Computed values

At the DFT (LDA) level, ZrBr₄ (P2/c) (remark: doubtful) shows a hole mass (harmonic mean over directions) of 1.151 m_e. At the DFT-PBEsol level, the (11-20) surface of ZrNb3C2N2 (P3m1) (6.1 Å film) shows a mean distance to the nearest neighbour of 2.087 Å, a distance between the film's outermost nuclei of 4.761 Å and a shortest distance between two atoms of 2.009 Å. At the rev-vdW-DF2 level, a Te_Se center (site 3 of 4) in NbMo₃Se₈ (Pmm2) (1 in 16) (remark: doubtful) shows a density of states within about 0.4 eV of the Fermi level of 0.294 states/eV per atom. According to DFT-r2SCAN, Zn₂SnSiN₄ (Pc) has a lattice constant a of 5.258 Å, a lattice constant b of 5.551 Å, a lattice constant c of 8.332 Å, a density of 5.863 g/cm³, a mean distance to the nearest neighbour of 1.857 Å and a β of the conventional cell of 129.0 °.